formula	symmetry	case	method	remark	result	experiment
C2 Nb1 Ta1 (11-20) surface	P-6m2	6.1 Å thick layer	RPBE	doubtful: it includes the strain energy of another functional's geometry	γ_surf 2.45 J m⁻²	-
rocksalt NaBr (001) surface	Fm-3m	8.9 Å thick layer	PBEsol	-	γ_surf 0.15 J m⁻²	surface energy = 0.178 J/m² ((001) face, extrapolated to 0 K, cleavage or contact angle)
Al1 Ni2 O6 Sb1	R3	Zn atom occupying an Al lattice site, site fraction 1/4	PBE	-	lattice constant a 5.110 Å; cell length c 13.74 Å; ⟨dNN⟩ (dopant site, 6-fold coordination) 2.113 Å; relative change in mean atomic volume 1.131 %	-
Mg2 S1 Se1	P4/mmm	-	PBE	-	V/N 19.4 Å³ per atom	-
Nb1 W1 (010) surface	Cmmm	18.2 Å thick layer	PBE	-	electronic DOS in a window of about ±0.2 eV centered on the Fermi energy 0.767 states/eV per atom	-
khatyrkite (Al2Cu)	-	(101) face, 3.8 Å thick layer	PET-OMat-S (machine-learned potential)	-	γ_surf 1.09 J m⁻²	-
Al1 N2 Sc1	C2/m	-	PBEsol	-	theoretical widest band gap in the vicinity of the Fermi level 0.656 eV; theoretical energy gap between occupied and unoccupied states 0.656 eV	-
NaTaO3	Cmcm	(100) surface, 10.8 Å film	MS2	doubtful: it includes the strain energy of another functional's geometry	γ_surf 0.35 J m⁻²	-
Al2 As1 Sb1	R3m	-	r2SCAN	-	lattice constant a 4.192 Å; cell length c 20.59 Å; theoretical density 3.983 g/cc; mean NN distance 2.519 Å; min. internuclear distance 2.464 Å	-
Al4 As2 In1 P3	Cm	neutral vacant P site (next to 3 Al and 1 In), 30-atom supercell	PBE	doubtful	net μ_spin per cell 0.334 μ_B; maximum atom-resolved spin moment 0.023 μ_B	-
MgNiO2	P4/mmm	-	LDA	doubtful	maximum atom-resolved spin moment 0.001 μ_B	-
S4 Se1 Zn5	R3m	-	PBE	without LO-TO splitting	maximum zone-center phonon frequency (no LO-TO splitting) 322 cm-1	-